Computed values

Compound	System	Theory	Remark	Result
cleavage of RuCl2(CO)3* into RuCl(CO)3* and Cl* on CsCl-structured RuSi(110) with Ru/Si termination and 5.1 preadsorbed Cl per nm²	0.97 nm² cell	harmonic transition-state theory on rev-vdW-DF2	this method missed its lab check on clean surfaces' barriers; the surface itself rearranges; the layer rearranges into a higher form than its reference, and a lower one may exist; may be too fast, as any rise to the separated fragments isn't counted	log10 of the probability of reaction per impinging gas molecule at 300 °C, provided the layer does not block it 0.0
O2 dissociation (O2* → 2 O*) on Ir(111) with 1.2 preadsorbed Cp ligands per nm²	1.61 nm² cell	harmonic transition-state theory on optB88-vdW//rev-vdW-DF2	the same calculation in rev-vdW-DF2 missed its lab check on clean surfaces' barriers; any barrier to entering the layer is left out	log10 of the probability of reaction per impinging gas molecule at 300 °C, provided the layer does not block it 0.0
*MoOF4 → *MoF4 + *O on Mo(110) predosed with aluminum to 14.3 atoms nm⁻²	1.12 nm² cell	harmonic transition-state theory on RPBE//rev-vdW-DF2	the barrier may be far too high, as the path may not begin at the reactant's lowest pose; the barrier may be far too high, as the top wasn't joined to the reactant; no saddle, as the path falls straight to the products; may be too fast, as any rise to the separated fragments isn't counted	common logarithm of the reaction probability per molecule striking the surface from the gas at 300 °C 0.0
reaction SiH2I2* → SiH2I* + I* on Si-terminated tetragonal MoSi2(112) precovered with 2.4 (CH3)3CN per nm²	1.65 nm² cell	harmonic transition-state theory on RPBE//rev-vdW-DF2	any barrier to entering the layer is left out	log10 of the probability of reaction per impinging gas molecule at 300 °C, provided the layer does not block it -19.9
reaction Si2H6* → 2 SiH3* on Ru(10-15) precovered with 2.4 Me-amd per nm²	1.69 nm² cell, Me-amd: N,N'-dimethylacetamidinate	harmonic transition-state theory on RPBE//rev-vdW-DF2	the barrier may be far too high, as the path may not begin at the reactant's lowest pose; any barrier to entering the layer is left out; only an estimate, as no saddle converged	log10 of the probability of reaction per impinging gas molecule at 300 °C, provided the layer does not block it 0.0
the reaction HI* → H* + I* on Rh(111) precovered with 1.9 (EtCp) per nm²	1.57 nm² cell	harmonic transition-state theory on optB88-vdW//rev-vdW-DF2	the same calculation in rev-vdW-DF2 missed its lab check on clean surfaces' barriers; any barrier to entering the layer is left out; the saddle is mainly another motion than the bond's breaking	log10 of the probability of reaction per impinging gas molecule at 300 °C, provided the layer does not block it 0.0
AlCl3* → AlCl2* + Cl* on Ir-precovered Al/Ir-terminated IrAl(110) (15.6 Ir/nm²)	1.02 nm² cell	harmonic transition-state theory on r2SCAN+rVV10//rev-vdW-DF2	the same calculation in rev-vdW-DF2 missed its lab check on clean surfaces' barriers; may be too fast, as any rise to the separated fragments isn't counted	common logarithm of the reaction probability per molecule striking the surface from the gas at 300 °C 0.0
reaction Ni(acac)2* → Ni(CH3C(O)CHC(CH2)O)(acac)* + H* on Ni/Si-terminated NiSi(111) precovered with 5.2 Cl per nm²	1.54 nm² cell, acac: acetylacetonate	harmonic transition-state theory on rev-vdW-DF2	this method missed its lab check on clean surfaces' barriers; the layer rearranges into a higher form than its reference, and a lower one may exist; the search may have missed a lower arrangement of the layer; any barrier to entering the layer is left out; may be too fast, as any rise to the separated fragments isn't counted	log10 of the probability of reaction per impinging gas molecule at 300 °C, provided the layer does not block it -8.0
surface reaction CpAl(CH3CH(CH2)CH3)2(ads) → CpAl(CH3CH(CH2)CH3)(ads) + CH3CH(CH2)CH3(ads) on Al/Ru-terminated RuAl(110)	-	harmonic transition-state theory on optB88-vdW//rev-vdW-DF2	the same calculation in rev-vdW-DF2 missed its lab check on barriers; the barrier may be too low, as DFT didn't follow the whole path	common logarithm of the reaction probability per molecule striking the surface from the gas at 300 °C 0.0
elementary step Al(CH3)3* → Al(CH3)2* + CH3* over the Al termination of Al3Ti(110) in the presence of preadsorbed bromine (8.6 atoms/nm²)	1.4 nm² cell	harmonic transition-state theory on optB88-vdW//rev-vdW-DF2	the same calculation in rev-vdW-DF2 missed its lab check on clean surfaces' barriers; the layer has a lower arrangement that the search missed; the surface itself rearranges; counts from the reactant's rearranged layer; the top may be too high, as its layer is in a higher form than the reactant's; may include a further rebuilding of the surface; any barrier to entering the layer is left out	log10 of the probability of reaction per impinging gas molecule at 300 °C, provided the layer does not block it -8.1
reaction Sc(Me-amd)Cp2* → ScCp2* + Me-amd* on Al/Sc-terminated Al3Sc(111) precovered with 2.5 CH3CH(CH2)CH3 per nm²	2.03 nm² cell, Me-amd: N,N'-dimethylacetamidinate	harmonic transition-state theory on RPBE//rev-vdW-DF2	the barrier may be far too high, as the path may not begin at the reactant's lowest pose; may be too fast, as any rise to the separated fragments isn't counted	log10 of the probability of reaction per impinging gas molecule at 300 °C, provided the layer does not block it -48.0
Co(CO)3(NO)* ⟶ Co(CO)2(NO)* + CO* on Al/Co-terminated CoAl(110) with a CH3CH(CH2)CH3 areal density of 2.2 per nm²	0.91 nm² cell	harmonic transition-state theory on r2SCAN+rVV10//rev-vdW-DF2	the same calculation in rev-vdW-DF2 missed its lab check on clean surfaces' barriers; any barrier to entering the layer is left out; the saddle is mainly another motion than the bond's breaking; the slab's lower magnetic state isn't used; may be too fast, as any rise to the separated fragments isn't counted	log10 of the probability of reaction per impinging gas molecule at 300 °C, provided the layer does not block it 0.0